Relaxed structures from a DFT study of Ni at the Σ7 (321)[-111] symmetric tilt grain boundary in fcc Cu

They can include metastable forms and reference structures, such as a clean host or a free molecule. Learned potentials proposed many of the starting structures, and made any amorphous part.

A slab (Cu199Ni), relaxed in r2SCAN with the first 32 atoms held:
200
Lattice="8.2576 -3.8621 0 8.2576 7.7243 0 0 0 36.37" pbc="T T F"
Cu 4.974 -0.899 16.291
Cu 11.168 -0.899 16.291
Cu 9.103 2.963 16.291
Cu 15.297 2.963 16.291
Cu 6.921 -2.365 17.173
Cu 4.856 1.497 17.173
Cu 11.05 1.497 17.173
Cu 8.985 5.359 17.173
Cu 0.884 0.216 17.443
Cu 7.078 0.216 17.443
Cu 5.014 4.078 17.443
Cu 11.207 4.078 17.443
Cu 2.869 -1.207 17.562
Cu 9.063 -1.207 17.562
Cu 6.998 2.655 17.562
Cu 13.192 2.655 17.562
Cu 5.237 -0.889 18.631
Cu 11.431 -0.889 18.631
Cu 9.366 2.973 18.631
Cu 15.559 2.973 18.631
Cu 3.312 0.571 19.028
Cu 9.506 0.571 19.028
Cu 7.441 4.433 19.028
Cu 13.635 4.433 19.028
Cu 9.502 -2.153 19.629
Cu 7.438 1.709 19.629
Cu 13.631 1.709 19.629
Cu 11.566 5.571 19.629
Cu 7.442 -0.772 19.793
Cu 5.377 3.09 19.793
Cu 11.571 3.09 19.793
Cu 9.506 6.952 19.793
Cu 9.113 -2.842 6.509
Cu 7.049 1.02 6.508
Cu 13.242 1.02 6.508
Cu 11.178 4.883 6.508
Cu 2.887 -0.375 6.901
Cu 9.08 -0.375 6.901
Cu 7.016 3.487 6.901
Cu 13.209 3.487 6.901
Cu 4.952 -1.746 7.31
Cu 2.887 2.116 7.31
Cu 9.08 2.116 7.311
Cu 7.016 5.978 7.311
Cu 7.004 -3.14 7.755
Cu 4.94 0.723 7.755
Cu 11.133 0.723 7.755
Cu 9.069 4.585 7.754
Cu 6.991 -0.691 8.222
Cu 4.927 3.171 8.222
Cu 11.12 3.171 8.222
Cu 9.056 7.033 8.222
Cu 9.062 -2.032 8.763
Cu 6.997 1.83 8.763
Cu 13.19 1.83 8.763
Cu 11.126 5.692 8.763
Cu 2.887 0.459 9.226
Cu 9.08 0.459 9.226
Cu 7.016 4.321 9.226
Cu 13.209 4.321 9.226
Cu 4.957 -0.92 9.695
Cu 11.15 -0.92 9.695
Cu 9.085 2.942 9.695
Cu 15.279 2.942 9.696
Cu 7.017 -2.304 10.172
Cu 4.953 1.559 10.172
Cu 11.146 1.559 10.172
Cu 9.082 5.421 10.172
Cu 0.829 0.165 10.643
Cu 7.022 0.165 10.642
Cu 4.957 4.027 10.643
Cu 11.151 4.027 10.643
Cu 2.896 -1.21 11.13
Cu 9.09 -1.21 11.13
Cu 7.025 2.652 11.13
Cu 13.218 2.652 11.13
Cu 2.897 1.277 11.598
Cu 9.09 1.277 11.598
Cu 7.025 5.139 11.598
Cu 13.219 5.139 11.598
Cu 4.96 -0.095 12.08
Cu 11.153 -0.095 12.08
Cu 9.089 3.768 12.08
Cu 15.282 3.767 12.081
Cu 7.032 -1.478 12.573
Cu 4.967 2.384 12.573
Cu 11.161 2.384 12.573
Cu 9.096 6.246 12.573
Cu 9.091 -2.877 13.034
Cu 7.026 0.985 13.033
Cu 13.22 0.985 13.033
Cu 11.155 4.847 13.033
Cu 2.896 -0.373 13.524
Cu 9.09 -0.373 13.523
Cu 7.025 3.489 13.523
Cu 13.218 3.489 13.524
Cu 4.971 -1.744 13.963
Cu 2.906 2.119 13.963
Cu 9.099 2.119 13.963
Cu 7.035 5.981 13.963
Cu 7.026 -3.118 14.481
Cu 4.962 0.744 14.481
Cu 11.155 0.744 14.481
Cu 9.091 4.606 14.48
Cu 7.052 -0.683 15.02
Cu 4.988 3.179 15.02
Cu 11.181 3.179 15.02
Cu 9.117 7.041 15.02
Cu 9.081 -2.077 15.37
Cu 7.017 1.785 15.37
Cu 13.21 1.785 15.37
Cu 11.146 5.647 15.37
Cu 2.907 0.519 15.898
Cu 9.1 0.519 15.898
Cu 7.036 4.381 15.898
Cu 13.229 4.381 15.898
Cu 7.444 -3.176 20.478
Cu 5.38 0.686 20.478
Cu 11.573 0.687 20.479
Cu 9.509 4.548 20.478
Cu 5.397 -1.774 20.98
Cu 3.332 2.088 20.98
Cu 9.526 2.088 20.981
Cu 7.462 5.95 20.98
Cu 3.297 -0.413 21.389
Cu 9.491 -0.412 21.388
Cu 13.62 3.45 21.39
Cu 7.428 3.451 21.389
Cu 1.249 0.925 21.915
Cu 7.443 0.926 21.915
Cu 5.379 4.788 21.916
Cu 11.571 4.787 21.916
Cu 7.451 -1.522 22.346
Cu 5.387 2.34 22.346
Cu 11.58 2.34 22.348
Cu 9.515 6.202 22.348
Cu 5.368 -0.141 22.867
Cu 11.562 -0.141 22.866
Cu 9.498 3.722 22.868
Cu 15.691 3.721 22.868
Cu 3.311 1.231 23.334
Cu 9.505 1.231 23.337
Cu 7.441 5.095 23.338
Cu 13.634 5.093 23.337
Cu 3.306 -1.252 23.794
Cu 9.499 -1.251 23.791
Cu 7.435 2.612 23.792
Cu 13.629 2.611 23.794
Cu 1.245 0.123 24.291
Cu 7.436 0.122 24.288
Cu 5.372 3.985 24.289
Cu 11.567 3.985 24.292
Cu 7.437 -2.352 24.762
Cu 5.371 1.512 24.76
Cu 11.565 1.511 24.763
Cu 9.502 5.375 24.765
Cu 5.372 -0.977 25.247
Cu 3.304 2.884 25.242
Cu 9.499 2.885 25.246
Cu 7.435 6.748 25.248
Cu 3.306 0.395 25.721
Cu 9.496 0.393 25.726
Cu 7.433 4.258 25.723
Cu 13.629 4.257 25.726
Cu 9.491 -2.072 26.192
Cu 7.425 1.786 26.186
Cu 13.619 1.784 26.193
Cu 11.559 5.647 26.195
Cu 7.441 -0.691 26.675
Cu 5.365 3.17 26.674
Cu 11.563 3.169 26.68
Cu 9.5 7.037 26.679
Cu 7.43 -3.169 27.142
Cu 5.363 0.691 27.138
Cu 11.547 0.685 27.139
Cu 9.493 4.551 27.142
Cu 5.353 -1.805 27.606
Cu 9.472 2.049 27.602
Cu 3.271 2.058 27.601
Cu 7.409 5.921 27.605
Cu 3.28 -0.465 28.142
Ni 9.468 -0.452 28.109
Cu 7.403 3.398 28.138
Cu 13.599 3.395 28.151
Cu 7.426 0.943 28.598
Cu 1.233 0.975 28.611
Cu 5.346 4.806 28.613
Cu 11.552 4.808 28.618
Cu 7.461 -1.502 29.058
Cu 5.365 2.341 29.055
Cu 11.553 2.336 29.06
Cu 9.498 6.207 29.057
Cu 11.532 -0.167 29.448
Cu 5.374 -0.148 29.462
Cu 9.49 3.703 29.461
Cu 15.7 3.723 29.461
Cu 9.522 1.209 29.846
Cu 3.344 1.235 29.859
Cu 7.462 5.11 29.854
Cu 13.678 5.115 29.857
